a single gas-phase pair of neutral H and Ne atoms (lowest electronic state found, relative to the separated-atom limit) was studied in scalar-relativistic MP2 (remark: not checked against measurements), where its interatomic potential at 2 Å equals 0.168 eV, its interatomic potential at 2.2 Å equals 0.083 eV and its interatomic potential at 2.4 Å equals 0.039 eV.
Within HSE, a H dopant on a C site in 4H-carborundum [P63mc, no. 186] (lattice site of multiplicity 2 and Wyckoff letter a, bonded to 4 Si, bond lengths averaging 1.89 Å) is found to have a ZPL position for hole capture by a center of charge 0 of 1.99 eV, a Franck–Condon shift for hole capture at charge 0 of 0.42 eV, an average phonon energy for hole capture in charge state 0 of 80 meV, a S (Huang–Rhys, lower bound) for h⁺ capture at q = 0 of 5.3, a crossing-point barrier for nonradiative multiphonon hole capture by the center in charge state 0 of 1.47 eV and an Eem (radiative h⁺ capture, initial charge 0) of 1.57 eV.
Within r2SCAN+rVV10, wurtzite AlN with C replacing N at the 180° domain wall on (10-10) (zigzag IDB* held planar during migration, +4% biaxial strain normal to the polar axis, one defect in charge state -1 per 94 Å² of boundary) (remark: not checked against measurements) is found to have a total barrier to moving the same area of domain wall with no defect present of 2.007 eV.
Within rev-vdW-DF2, SiF2I* → SiF2* + I* on the Si-terminated C54-TiSi2(111) surface (remark: not checked against measurements) is found to have a reaction energy with each species adsorbed separately of -0.09 eV.
Within RPBE, the Pt adatom on Pt-terminated I4/mmm Pt2Si(101) (ideal cut, lowest-energy termination) (remark: the same calculation in r2SCAN missed its lab check on pure metals' adatoms; this ideal face wouldn't be stable in equilibrium) is found to have an Em (∥ [010]) of 0.42 eV, a sum of formation and migration energies for diffusion along [010], stoichiometric composition at 300 °C of 1.58 eV, a migration energy perpendicular to [010] of 0.57 eV and an E_f + Em, diffusion ⊥ [010], stoichiometric, 300 °C of 1.73 eV.
the reaction SiBr2(g) → SiBr(g) + Br(g) was studied in B2GP-PLYP-D3(BJ)//ωB97X-D3(BJ) (remark: not checked against measurements), where its bond cleavage energy at 0 K equals 3.65 eV.
Within ωB97M(2) with measured sublimation enthalpies and rev-vdW-DF2's formation energy of the solid, the reaction Mo((CH3)3CN)2(N(CH3)2)2(g) + 2 SiH4(g) → MoSi2(s) + 2 CH3C(CH2)CH3(g) + 2 CH3NCH2(g) + 3 H2(g) + 2 NH3(g) (remark: the same calculation in ωB97M-V missed its lab check) is found to have a ΔH_298K for the reaction of -0.21 eV.
Within r2SCAN+rVV10, one N2 molecule in amorphous SiO2 network averaging 1/6 OH group per Si atom (model stoichiometry Si36O75H6) (at rest in the deepest energy well of a single cell, centered 3.17 Å from the closest atom of the undisturbed matrix, with a closest contact of 3.05 Å between N and O) (remark: the glass is a bond-switching model) is found to have a harmonic wavenumber ν̃ of the highest-frequency guest mode in a rigid glass matrix of 2500 cm^-1, a guest harm. vib. freq. (2nd highest, glass fixed) of 120 cm^-1, a 3rd highest harmonic eigenfrequency of the guest with the glass immobilised of 100 cm^-1, a 4th highest harmonic frequency of the guest (host atoms fixed) of 90 cm^-1, a 5th highest harmonic frequency of the guest (host atoms fixed) of 80 cm^-1 and a 6th highest harmonic frequency of the guest (host atoms fixed) of 40 cm^-1.